Compound, Case, Method, Remark, Thermochemical threshold Eth(0 K) [eV]
gas-phase dissociative electron attachment e⁻ + HfCl(OMe)3 → Hf(OMe)3⁻ + Cl, -, r²SCAN-D4//ωB97X-D3(BJ), not checked against measurements, 5.16
fragmentation of an isolated Si(SiH₃)Cl₃ molecule into SiCl₃⁻ and SiH₃ upon electron attachment, -, ωB97M-V//ωB97X-D3(BJ), not checked against measurements, 0.33
gas-phase dissociative ionization e⁻ + Si(NMe2)2(OH) → Si(NMe2)(OH) + NMe2⁺ + 2 e⁻, -, ωB97M-V//ωB97X-D3(BJ), "not checked against measurements; a ground state's spin is unsure; the ion is taken intact, though it has a lower isomer", 10.53
gas-phase dissociative electron attachment e⁻ + Y(SMe)3 → Y(SMe)2 + SMe⁻, -, B2GP-PLYP-D3(BJ)//ωB97X-D3(BJ), not checked against measurements, 2.17
reaction GeI₂(g) + e⁻ → GeI⁺(g) + I⁻(g) + e⁻, -, PBE0-D3(BJ)//ωB97X-D3(BJ), not checked against measurements, 7.02
appearance of H⁺ from gaseous LaHCl₂ under electron impact (co-products: LaCl₂ + 2 e⁻), -, B2GP-PLYP-D3(BJ)//ωB97X-D3(BJ), not checked against measurements, 16.30
gas-phase dissociative electron attachment e⁻ + AlMe(OH)2 → AlMe(OH)⁻ + OH, -, r²SCAN-D4//ωB97X-D3(BJ), not checked against measurements, 4.45
gas-phase ion-pair formation e⁻ + Ru(allyl)(CO)2 → Ru(CO)2⁺ + allyl⁻ + e⁻, -, r²SCAN-D4//ωB97X-D3(BJ), not checked against measurements, 10.29
appearance of H⁺ from gaseous TeHCl under electron impact (co-products: TeCl + 2 e⁻), -, PBE0-D3(BJ)//ωB97X-D3(BJ), not checked against measurements, 16.14
gas-phase ion-pair formation e⁻ + BuPO3H2 → CH3CH2CH2CH2PO2OH⁺ (rearranged) + H⁻ + e⁻, parent molecule: butylphosphonic acid, PBE0-D3(BJ)//ωB97X-D3(BJ), not checked against measurements, 11.60
gas-phase electron-impact dissociative ionization e + CF₃CF=CH₂ → CH₂CFCF₂⁺ + F + 2e, "parent molecule: 2,3,3,3-tetrafluoropropene", B2GP-PLYP-D3(BJ)//ωB97X-D3(BJ), this method's mean absolute error is over its lab check's limit, 12.95
gas-phase dissociative ionization e⁻ + AlMe3(py) → AlMe3⁺ + pyridine + 2 e⁻, py: pyridine, r²SCAN-D4//ωB97X-D3(BJ), not checked against measurements, 9.79
gas-phase dissociative ionization e⁻ + AlMe(Me-amd) → AlMe + Me-amd⁺ (rearranged) + 2 e⁻, "Me-amd: N,N'-dimethylacetamidinato", r²SCAN-D4//ωB97X-D3(BJ), not checked against measurements, 11.79
fragmentation of an isolated CHF₂CF₂CH₂F molecule into CHF₂CF₂⁻ and CH₂F upon electron attachment, "parent molecule: 1,1,2,2,3-pentafluoropropane", B2GP-PLYP-D3(BJ)//ωB97X-D3(BJ), not checked against measurements, 2.40
gas-phase dissociative ionization e⁻ + GaH(NMe2) → Ga(NMe2)⁺ + H + 2 e⁻, -, B2GP-PLYP-D3(BJ)//ωB97X-D3(BJ), not checked against measurements, 8.68
dissociative electron attachment to gas-phase RhCl(PF₃) yielding Cl⁻ and Rh(PF₃), -, ωB97M-V//ωB97X-D3(BJ), not checked against measurements; a ground state's spin is unsure, -0.49
dissociative electron attachment to gas-phase Sc(SiH₃)Cl₂ yielding Cl⁻ and Sc(SiH₃)Cl, -, PBE0-D3(BJ)//ωB97X-D3(BJ), not checked against measurements, 1.68
gas-phase electron-impact dissociative ionization e + P(O)H → PO⁺ + H + 2e, -, r²SCAN-D4//ωB97X-D3(BJ), not checked against measurements, 11.30
gas-phase ion-pair formation e⁻ + ZnH(SMe) → Zn(SMe)⁺ + H⁻ + e⁻, -, PBE0-D3(BJ)//ωB97X-D3(BJ), not checked against measurements, 10.37
gas-phase ion-pair formation e⁻ + [AlMe2(OiPr)]2 → AlMe2(OiPr)⁺ + AlMe2(OiPr)⁻ + e⁻, -, B2GP-PLYP-D3(BJ)//ωB97X-D3(BJ), not checked against measurements, 11.64
gas-phase dissociative ionization e⁻ + RhCp(SMe2) → Rh(SMe2) + Cp⁺ + 2 e⁻, -, PBE0-D3(BJ)//ωB97X-D3(BJ), not checked against measurements; a ground state's spin is unsure, 11.38
the gas-phase ion-pair formation e⁻ + LaCl2I → LaClI⁺ + Cl⁻ + e⁻, -, ωB97M-V//ωB97X-D3(BJ), not checked against measurements, 7.70
the gas-phase dissociative ionization e⁻ + MoOBr2 → MoBr2 + O⁺ + 2 e⁻, -, B2GP-PLYP-D3(BJ)//ωB97X-D3(BJ), not checked against measurements, 20.54
gas-phase dissociative electron attachment e⁻ + SiMe2(SiMe3) → SiMe2 + SiMe3⁻, -, PBE0-D3(BJ)//ωB97X-D3(BJ), not checked against measurements, 1.81